Crystal; Space group; System; Method; Remark; Result; experiment
Sr2CuO3; Immm; -; r2SCAN meta-GGA; -; distance from copper to the furthest atom in its first coordination sphere 1.966 Å; -
tetragonal Li2HfWO6; #83; -; revPBE; -; E_f -2.48 eV/atom; -
Sc2In2GaN5; R3m; +2% uniaxial strain along [0001]; DFT (PBEsol); -; mean ε_trans -0.371 %; -
MoCrO6; Amm2; -; vdW-DF-cx; -; electron effective mass m* 0.85 m_e; -
tetragonal Hf3NbO8; #115; -0.8% isotropic strain within the (110) plane; r2SCAN meta-GGA; -; calculated band gap 0.00 eV; -
monoclinic tungsten trioxide; #14; (001)-plane biaxial strain: +2%, cell clamped out of plane; DFT-LDA; -; calculated E_g^dir 1.115 eV; unstrained WO3 (P21/c): smallest direct gap = 3.5 eV (direct optical gap, photoelectrochemical)
hexagonal zirconium nitride (ZrN); #194; -; DFT (PBEsol); -; "unit-cell parameter a 3.165 Å; lattice parameter c 5.441 Å; mass per unit volume 7.404 g/cc; average nearest-neighbor distance 2.278 Å; shortest N–neighbor distance in the first coordination shell 2.278 Å; distance from nitrogen to the furthest atom in its first coordination sphere 2.278 Å"; ZrN (NaCl type, Fm-3m): density = 7.349 g/cm³ (X-ray density)
monoclinic Sn3GeSi2N8; #6; -; DFT-LDA; -; atomic volume 13.0 Å³/atom; -
trigonal NbV2O6; #164; -; r2SCAN+D3(BJ)-ATM; -; total magnetic moment per atom 0.33 μ_B/atom; -
orthorhombic AuScSSe; #25; in the unit cell of AuInSSe; PBE+D3(BJ); -; "average nearest-neighbor distance 2.534 Å; mean distance d_avg of the 8 nearest atoms from the Sc site 2.783 Å"; -
trigonal YbCrMnBi2; #156; -; DFT (PBE); -; "unit-cell parameter a 4.434 Å; lattice parameter c 7.849 Å; mass per unit volume 8.673 g/cc; average nearest-neighbor distance 2.863 Å; shortest Bi–neighbor distance in the first coordination shell 2.778 Å; distance from bismuth to the furthest atom in its first coordination sphere 2.828 Å"; -
trigonal WMo2; #164; +0.5% isotropic strain within the (0001) plane; PET-MAD-S 1.6 (machine-learned potential); without LO-TO splitting; highest Γ-point phonon frequency 195 cm^-1; -